First-principles data

We ran r²SCAN on a pair made of a substitutional Si impurity at the Al site and an Al vacancy defect in wurtzite aluminum nitride (P63mc) (spin magnetic moments of 2 and 1 μB in charge states 0 and -1, respectively) and found that its mass-weighted displacement ΔQ between the charge states (0/-1) is 0.97 amu^½ Å and its largest displacement of an atom between the charge states (0/-1) is 0.09 Å.
We ran r2SCAN on r2SCAN+rVV10 geometries on a Cl atom (in Cl4Mo; bonded to Mo, and to Ni of the surface; one of 2 alike) of the adsorbed product of the step MoCl5 → MoCl4* + Cl* on bare Ni(111) slab (adsorption density 1.20 nm⁻²) (remark: the product may have lower forms) and found that its Bader charge of Cl (ground state) is -0.55 e, its Bader charge of Cl (with the core hole, counting its charge) is -0.03 e and its adsorbate's gain of Bader electrons with the core hole (which overstates the charge transfer) is 0.68.